DFT results

ScTiC2 in P6_3/mmc / r2SCAN / net spin moment: 0.0 Bohr magnetons per atom
CsBC2O6 in Cc / PBE / ρ_calc: 3.05 g cm⁻³ / energy above the convex hull of competing phases: 5 meV atom⁻¹ / atomisation energy per atom: 5.89 eV per atom
TlCu4S3 in P4/mmm / HSE06 / ρ_calc: 6.45 g cm⁻³ / energy above the convex hull of competing phases: 30 meV atom⁻¹
Mn3Fe2O4F4 in R3m / r²SCAN+U / ΔH_f: -2.2 eV per atom
Ca4SnO6 in R-3c / r²SCAN+U / ρ_calc: 4.22 g cm⁻³
Sm2CoGa3 in Pmm2 / PBEsol / Hubbard-I promotion energy of an f electron into empty conduction states: 5.1 eV
ThU2Sb2As3 in P4/nmm / r2SCAN / volume per atom: 26 Å3/atom
Rb2PdCr9S16 in P1 / r2SCAN / net spin moment: 0.5 Bohr magnetons per atom